Calculated properties

1. dissociation of adsorbed SiHSiH into 2 adsorbed SiH on Ru(10-11): r2SCAN+rVV10//rev-vdW-DF2 (remark: the same calculation in rev-vdW-DF2 missed its lab check; an adsorbate has partly split) forward activation barrier from the adsorbed reactant 0.79 eV
2. HF/β-Si3N4(0001) (adsorbed amount 2.7 nm⁻², surface groups before adsorption: 6.0 F/nm² and 6.0 NH/nm²), reaction HF(g) → HF(surface, split or whole), surface area of 1.50 nm² per cell: RPA@PBEsol//r2SCAN+rVV10 (remark: not checked against measurements; a rebuilt layer, which a real surface needn't reach) ΔE_r averaged over coverage from 0 to this value -0.85 eV
3. F occupying the oxygen site in underdense a-InGaZnO4 (ρ = 5.24 g cm⁻³), charge +1, as a fluoride ion, with F bonded to Zn at 2.10 Å, Zn at 2.13 Å, In at 2.23 Å: r2SCAN meta-GGA (remark: a learned potential made the glass) maximum harmonic wavenumber ν̃_max of the defect atoms, host held fixed 329 1/cm, Bader charge q_Bader of that F -0.80 e
4. Zn(iPr-amd) adsorbed on Cu(111), iPr-amd: N,N'-diisopropylacetamidinate: optB88-vdW//rev-vdW-DF2 (remark: the same calculation in rev-vdW-DF2 missed its lab check) energy of formation from Zn(s), CH4(g), NH3(g) and H2(g) 5.37 eV
5. F-terminated m-HfO2(-111) (18.3 F nm⁻²), O atom (bonded to C, and to Hf of the surface; accepting an H bond from O) of intact adsorbed hexafluoroacetylacetone (enol), coverage 0.76 × 10¹⁴ cm⁻²: HSE06 ΔSCF on r2SCAN+rVV10 geometries (remark: not checked against measurements; the surface is metastable, as it has a lower form; a bond of the surface opens) core-level O 1s binding-energy shift (relative to O bonded to C in gaseous Hhfac) 0.20 eV
6. Rh(111) (clean surface), Ti atom (bonded to 4 F, and to Rh of the surface) of intact adsorbed TiF4, coverage 1.01 × 10¹⁴ cm⁻²: RPBE ΔSCF on r2SCAN+rVV10 geometries (remark: its lab check passed, but had no case like this; its calibration, in a metal, may not carry over; less sure for a transition metal in a compound) Ti 2p3/2 binding energy (referenced to the Fermi level, calibrated to one measured line) 455.90 eV
7. As(NMe2)3 adsorbed on α-cristobalite SiO2(101) with 4.9 single silanols per nm², associative (non-dissociative) adsorption at 0.61 nm⁻²: rev-vdW-DF2//r2SCAN+rVV10 (remark: the same calculation in r2SCAN+rVV10 missed its lab check) E_slab+ads − E_slab − E_ads,free -0.91 eV
8. amorphous In-Ga-Zn-O (In:Ga:Zn = 2:2:1), O atom (bonded to 1 Ga and 2 Zn at 1.86 to 2.02 Å), pristine structure from quench run 8: HSE06 on r2SCAN geometries (remark: such values missed their lab check; a learned potential made the glass) ¹⁷O quadrupole coupling constant (C_Q) -2.75 MHz
9. TaGe2 in P6222, r2SCAN structure: LAK a-axis ρ₀λ figure of merit in the constant-mean-free-path approximation 16.3 ×10⁻¹⁶ Ω m², ρ₀λ product along c (constant mean free path approximation) 20.5 ×10⁻¹⁶ Ω m², resistivity times electron mean free path (same λ for all states, from the directional mean of the conductivity) 17.4 ×10⁻¹⁶ Ω m²
10. CCC on Ni/Si-terminated NiSi(111): rev-vdW-DF2 (remark: this method missed its lab check) formation energy w.r.t. CH4(g) + H2(g) 5.31 eV
11. P substituting for Al at the coincidence interface of Al3Sc(111) with O-terminated α-quartz SiO2(0001), one solute atom per 0.87 nm², matched at 3:4 surface cells, rotated by 30°, SiO2 strained by 1.7% and 1.7%: r2SCAN meta-GGA (remark: this method missed its lab check; an idealized interface, with no sites tried inside the SiO2; the partner has distorted; a lower structure may exist; the conductor would break within itself first; the fracture surfaces are metastable; the bare oxygen-rich face may have a lower form) Rice-Wang change in work of separation per solute atom, solute on the Al3Sc fracture surface (negative if embrittling) 0.46 eV, change in Griffith work of interfacial separation due to the solute, per unit area, solute on the Al3Sc free surface after cleavage 0.08 J/m^2
12. amorphous In-Ga-Zn-O (In:Ga:Zn = 4:2:3), In atom (bonded to 6 O at 2.10 to 2.32 Å) (the higher in coupling of 2 such), pristine structure from quench run 5: HSE06 on r2SCAN geometries (remark: such values missed their lab check, which had only other elements; a learned potential made the glass) ¹¹⁵In quadrupole coupling C_Q (eQV_zz/h) -150 MHz
13. D513 Cu2Al3(11-20) with one adsorbed N atom per cell, surface area per cell: 142 Å²: LAK + Boltzmann transport (remark: the same calculation in r2SCAN missed its lab check on pure metals; a wider cell would probably scatter more) surface diffuseness 1 − p (0 = fully specular) 0.613, dρ/d(1/t) per surface in the thick-film limit, averaged over transport directions 17.43 μΩ cm nm, resistivity size-effect coefficient per surface, Δρ × t, thick-film limit, transport along [0001] 21.45 μΩ cm nm, resistivity size-effect coefficient per surface, Δρ × t, thick-film limit, transport along [1-100] 13.36 μΩ cm nm, non-specular (diffuse) scattering cross section per defect 41.1 Å², increase in ρt over the clean surface, normalized to 1 defect per nm² 11.69 μΩ cm nm
14. gaseous Ir(acac)3, acac: acetylacetonato: PBE0-D3(BJ) Ir-O bond length (central atom to ligand) 2.001 angstrom, IAO partial charge of the central Ir atom 1.28 e, q_Bader(Ir), central atom 1.66 e
15. amorphous Ta2O5 surface bearing 4.7 OH groups per nm², reaction O-H* + Hf(NMe2)4 → O-Hf(NMe2)3* + HNMe2 (Hf(NMe2)4 = tetrakis(dimethylamido)hafnium), A = 1.27 nm² per cell: optB88-vdW//r2SCAN+rVV10 (remark: not checked against measurements; one patch of a glass that a learned potential made; the slab has a lower form) E(adsorbed products) − E(separated reactants) -2.70 eV, reaction energy to the fully separated products, referenced to the separated reactants -1.82 eV, byproduct desorption energy, E_des 0.87 eV
16. cubic AlNi in Pm-3m, random distribution of interstitial hydrogen, concentration of 6.1 per 100 host sites: DFT (PBEsol) typical H–H nearest-neighbor distance 3.72 angstrom, typical shortest H–Al distance for each H atom 2.05 angstrom, typical shortest H–Ni distance for each H atom 1.58 angstrom, typical Al–Al nearest-neighbor distance 2.83 angstrom, typical shortest Al–Ni distance for each Al atom 2.44 angstrom, typical Ni–Ni nearest-neighbor distance 2.84 angstrom